Q: What does HSE06 give for a lanthanum substitutional (La_{C}) in C (carbon) [Fd-3m] (neutral, 1 unpaired electron) (remark: rough, as its electronic state depends on the k-points; the force constants are rough)?
A: The on-site force constant of La along the softest direction is 31.8 eV/Å², the on-site IFC of La (intermediate axis) is 31.8 eV/Å² and the on-site spring constant k_max of lanthanum in the direction of greatest stiffness is 61.9 eV/Å².